1. amorphous InGaZnO4 with a low mass density of 5.24 g cm⁻³, H on metal at interstitial H (charge -1): r2SCAN meta-GGA (remark: such values missed their lab check, which had only other elements; a learned potential made the glass; some sites aren't minima in HSE06; some sites include a lasting rearrangement of the glass; most sites probably have a lower form) size of the quadrupole coupling C_Q of ²H (mean over 32 sites) 0.059 MHz, size of the quadrupole coupling C_Q of ²H (lowest of 32 sites) 0.028 MHz, size of the quadrupole coupling C_Q of ²H (highest of 32 sites) 0.087 MHz, scatter (1σ) of the size of the quadrupole coupling C_Q of ²H (over 32 sites) 0.015 MHz, size of the quadrupole coupling C_Q of ²H (mean over the 6 sites where it's bonded to 1 Ga) 0.072 MHz, size of the quadrupole coupling C_Q of ²H (mean over the 5 sites where it's bonded to 1 In) 0.052 MHz